Computed values

r2SCAN+rVV10 run on irarsite (IrAsS) in P213 finished: cell volume per atom = 16.2 Å³/atom
r2SCAN run on W2Nb3SiB2 in Fmm2, dilute limit of Cu doping finished: Cu solution energy E_sol = 0.72 eV, copper solution energy E_sol at saturation = 0.75 eV, volume change per Cu solute atom = 0.1 Å3, ΔH_sol(saturation) − ΔH_sol(elemental reference) = 0.03 eV
r2SCAN run on Be2SiO4 in P-1 finished: calculated density = 2.96 g/cm3, energy above the convex hull of competing phases = 32 meV atom⁻¹, cohesive energy (E_coh) = 6.36 eV atom⁻¹; vs experiment: Be2SiO4 (phenakite, R-3): density = 2.95 g/cm³ (specific gravity)
r2SCAN+rVV10 run on Hg2Ra9Se9 in Cmcm finished: cell volume per atom = 38.0 Å³/atom